Computed values

CaCo$_2$SiP in I4mm, no. 107, (100)-oriented surface, film 3.8 angstroms in thickness; DFT (LDA) (remark: doubtful: it includes the strain energy of another functional's geometry); surface energy 1.93 J/m²
CaLaPd$_4$Ga$_2$ in P-6m2, no. 187, (11-20)-oriented surface, film 6.5 angstroms in thickness; PET-OMAD-S (machine-learned potential); surface energy 1.02 J/m²
Ca$_4$AuSnN$_2$ in Amm2, no. 38, (010)-oriented surface, film 5.2 angstroms in thickness; PET-MAD-S 1.6 (machine-learned potential); surface energy 1.16 J/m²
Ba$_3$Al$_2$GeSi in Imm2, no. 44, (100)-oriented surface, film 10.7 angstroms in thickness; DFT-HSE06 (remark: doubtful: it includes the strain energy of another functional's geometry); surface energy 0.83 J/m²
Au$_3$Ag$_7$ in C2/m, no. 12, (100)-oriented surface, film 7.9 angstroms in thickness; DFT-HSE06 (remark: doubtful: it includes the strain energy of another functional's geometry); surface energy 0.94 J/m²
Cs2TaBr6 in P-3m1, (0001) surface, 18.8 Å film; DFT (LDA) (remark: doubtful: it includes the strain energy of another functional's geometry); surface energy 0.08 J/m²
La$_3$W$_2$N$_6$ in I4/mmm, no. 139, (101)-oriented surface, film 7.8 angstroms in thickness; DFT-r2SCAN; surface energy 1.34 J/m²
Fe$_2$Co$_3$Pt$_4$ in C2/m, no. 12, (001)-oriented surface, film 7.5 angstroms in thickness; PBEsol+SOC; surface energy 2.66 J/m²
MgLu2TiO6 in P21/c, (010) surface, 8.3 Å film; r2SCAN+rVV10; surface energy 1.74 J/m²
Ni2Cu13 in P-1, (100) surface, 8.1 Å film; MEAM (force field); surface energy 1.46 J/m²
ordered ScTa$_{0.5}$Nb$_{0.5}$Ge in P-4m2, no. 115, (001)-oriented surface, film 22.1 angstroms in thickness; HSEsol (remark: doubtful: it includes the strain energy of another functional's geometry); surface energy 1.17 J/m²
Sr2HgGe in Fm-3m, (110) surface, 13.6 Å film; DFT-r2SCAN; surface energy 0.64 J/m²
Pt4Cu in I4/m, (110) surface, 12.9 Å film; MS-B86bl (remark: doubtful: it includes the strain energy of another functional's geometry); surface energy 2.34 J/m²
CeOs2Si2 in I4/mmm, (100) surface, 4.2 Å film; BEEF-vdW; surface energy 2.17 J/m²
Ti$_3$AuAl$_2$ in P4/mmm, no. 123, (110)-oriented surface, film 6.0 angstroms in thickness; DFT-PBEsol; surface energy 1.87 J/m²
YCo$_2$Ge$_2$ in P4/nmm, no. 129, (100)-oriented surface, film 8.0 angstroms in thickness; DFT-r2SCAN; surface energy 1.56 J/m²